PBEsol on HSE06 geometries predicts that an As–Pt defect pair (As_Si–Pt_Si) in Si-I (charge 0, spin 1/2, about Cs symmetry) has a net unpaired spin on all arsenic atoms combined of 0.02 electrons, a net unpaired spin on all platinum atoms combined of 0.17 electrons and a net unpaired spin on all silicon atoms combined of 0.81 electrons. transition-state theory on optB88-vdW//r2SCAN+rVV10 (no better than guessing on published processes) predicts that the initial uptake of isopropoxodimethylaluminium after the inhibitor acetic acid (100 Pa; a layer with a one-molecule gap in each cell wherever it stays) on bare copper(111) versus amorphous SiO2, OH coverage 4.1 nm⁻² (precursor at 10 Pa) (remark: r2SCAN+rVV10 missed its lab check on sticking probabilities; first steps on ideal surfaces, not a film's selectivity; one patch of a glass that a learned potential made; the reference surface relaxed to a lower form; the slab has a lower form; this approach missed its lab check on selectivity; uptake on Cu(111) may be too low) has a log10 of the ratio of the uptake rate on Cu(111) to that on SiO2 at 150 °C of 0.0.